DFT results

1. CaSeO4 (#63), on the lattice of CaSO4: HSE06@PBE computed smallest direct gap 6.611 eV
2. Sb2STe2 (#8): HSE06@PBE computed smallest direct gap 0.570 eV
3. Ga8Te3Se3S2 (#8), +1.5% uniaxial strain along [010]: HSE06@PBE computed smallest direct gap 1.142 eV
4. InPO4 (#152): rev-vdW-DF2 computed smallest direct gap 3.214 eV
5. AlBAs2 (#24), -1% uniaxial strain along [001]: LAK computed smallest direct gap 1.456 eV
6. rock-salt MgS (Fm-3m): GW (G₀W₀@PBE) computed smallest direct gap 5.261 eV
7. hexagonal GaN, at 10 GPa: HSE06 computed smallest direct gap 3.609 eV; vs measured: GaN (wurtzite, P63mc) at ambient pressure: band gap 3.39 eV (298 K)
8. W2Mo2STe7 (Pm), -2% uniaxial strain along [100]: HSE06@PBE computed smallest direct gap 1.264 eV